First-principles data

heavily Mg-doped GaAlAs2 (P-4m2) with 3.12% substitution on the Ga sublattice (3.4×10²⁰ cm⁻³), ordered alloy, periodic array of neutral dopants, at the undoped r2SCAN lattice, site symmetry -42m by r2SCAN (remark: not checked against measurements) => mean nearest-neighbour distance of magnesium 2.546 Å, off-centre displacement of magnesium 0.00 Å, mean NN distance d_NN of the replaced atom (undoped host) 2.460 Å